crystal & symmetry & case & method & E$_{surf}$ [J m-2] \\
\hline
technetium osmium carbide (Tc$_{2}$Os$_{3}$C) & P6$_{3}$/mmc, No. 194 & (10-11) face & DFT-r2SCAN & 2.8 \\
(100)-oriented intermetallic TaZn$_{3}$ surface & Pm-3m, No. 221 & - & DFT-r2SCAN & 2.1 \\
(111)-oriented intermetallic Mg$_{2}$CuGa$_{4}$ surface & P4/mmm, No. 123 & - & DFT-r2SCAN & 0.7 \\
LaAsO & P21/m & (111) surface & DFT-r2SCAN & 0.6 \\
MgZn4S5 & I-4 & (120) surface & r2SCAN+rVV10 & 0.7 \\
(102)-oriented ordered ZnGe$_{0.5}$Si$_{0.5}$As$_{2}$ surface & I-42m, No. 121 & - & r2SCAN+rVV10 & 0.8 \\
(100)-oriented NaBaAgSiTe$_{4}$ surface & I-4, No. 82 & - & DFT-r2SCAN & 0.2 \\
scandium indium oxide (Sc$_{2}$In$_{8}$O$_{11}$) & I4/m, No. 87 & (120) face & DFT-r2SCAN & 0.8 \\
AgSbS2 & R-3 & (0001) surface & r2SCAN+rVV10 & 0.4 \\
Li3In2GaTe6 & I-42d & (105) surface & DFT-r2SCAN & 0.4 \\
Hf2GeN4 & Fd-3m & (100) surface & DFT-r2SCAN & 1.6 \\
KCdAs & Pbca & (010) surface & DFT-r2SCAN & 0.3 \\
thallium lutetium scandium telluride (Tl$_{2}$LuSc$_{5}$Te$_{10}$) & Pm, No. 6 & (10-1) face & DFT-r2SCAN & 0.2 \\
(011)-oriented orthorhombic perovskite CaCoO$_{3}$ surface & Pnma, No. 62 & - & DFT-r2SCAN & 1.0 \\
TaNbRe2 & Fm-3m & (111) surface & DFT-r2SCAN & 3.6 \\
thallium niobium iodide (TlNbI$_{6}$) & R3, No. 146 & (20-25) face & r2SCAN+rVV10 & 0.2 \\